Q: What does transition-state theory on optB88-vdW//r2SCAN+rVV10 (no better than guessing on published processes) give for the initial uptake of methoxo(methyl)bis(methylcyclopentadienyl)hafnium after the inhibitor trimethoxy(propyl)silane (100 Pa; a full layer wherever it stays) on clean W(110) vs. amorphous SiO₂ with 4.1 OH/nm² (precursor at 10 Pa) (remark: r2SCAN+rVV10 missed its lab check on sticking probabilities; first steps on ideal surfaces, not a film's selectivity; one patch of a glass that a learned potential made; the limits are for a further step that takes 1 s or no time; the reference surface relaxed to a lower form; the slab has a lower form; this approach missed its lab check on selectivity)?
A: The log10 uptake-rate ratio, W(110) over SiO₂, at 150 °C (lower bound) is -14.7 and the upper bound for the uptake rate on W(110) relative to that on SiO₂, as log10, at 150 °C is 0.0.